Simulation summary

HfO2 (hafnium dioxide) (P21/c, No. 14), baddeleyite-type, a < b < c setting, β = 100°, isotropic in-plane tensile strain in (100), stress-free along the normal by HSE06 on r2SCAN geometries (remark: on a coarse k-mesh that may miss the band edges) => band gap at the r2SCAN maximum stress 5.70 eV
Si (elemental silicon) (Fd-3m, No. 227), cleavage through a sheet of Te on Si sites in the (111) plane, Te coverage 1.95 atoms nm⁻² or 1 per 4 primitive 1×1 cells, no net cell charge, cleavage through a 2.36 Å interlayer gap by r2SCAN meta-GGA (remark: on a k-mesh that may miss the band edges) => calculated bandgap at a rigid opening displacement of 0.25 Å 0.00 eV, calculated bandgap at a rigid opening displacement of 0.45 Å 0.00 eV, calculated bandgap at a rigid opening displacement of 0.65 Å 0.00 eV, calculated bandgap at a rigid opening displacement of 0.9 Å 0.00 eV, calculated bandgap at a rigid opening displacement of 1.4 Å 0.00 eV, calculated bandgap at a rigid opening displacement of 2.2 Å 0.00 eV